Within r²SCAN+rVV10, Mg1 Ni2 Si2 Y1 (101̄0) (P3̄m1) (10.5 Å film) (remark: doubtful: it includes the strain energy of another functional's geometry) is found to have a surface energy of 2.28 J/m2.
Within PBEsol+SOC, Pr1 Ru1 Si2 (010) (P2₁/m) (4.1 Å film) is found to have a density of states within about 0.2 eV of the Fermi level of 2.097 states/eV per atom, a largest spin moment on one atom of 2.028 μB and a largest orbital moment on one atom, in size of 1.414 μB.
Cd2 O1 Se1 (110) (I4̄2d) (5.9 Å film) was studied in r²SCAN, where its surface energy equals 0.55 J/m2.
Within PBEsol+D3(BJ), Mg3BN3 (P63/m) is found to have a calculated smallest direct gap of 2.619 eV.
Within rVV10, a bismuth-on-tellurium substitution (Bi_Te) (site 3 of 7) in Mo1 Se1 Te7 W3 (P3m1) (1 in 21) (remark: doubtful) is found to have a net spin moment of the cell of 0.290 μB and a largest spin moment on one atom of 0.054 μB.
A (100)-oriented film of Al1 Ca2 F8 (about 13 Å thick (on the ordered crystal's own axes), with Ba for the outermost Ca) was studied in HISS (remark: doubtful: the cells may differ in a second way, such as a distortion that only some of them made, so their differences needn't come from the stated change), where its density of states within about 0.2 eV of the Fermi level equals 0.485 states/eV per atom.
Within DFT-LDA, a neutral vacancy on the iodine sublattice (V_I) (site 3 of 4) in Bi1 I1 (P1̄) (32-atom cell) is found to have a net spin moment of the cell of 0.995 μB and a largest spin moment on one atom of 0.508 μB.
Within DFT-LDA, Mo2 S1 Se5 W1 (Cm) (remark: doubtful) is found to have a mean electron mass of 0.57 m_e.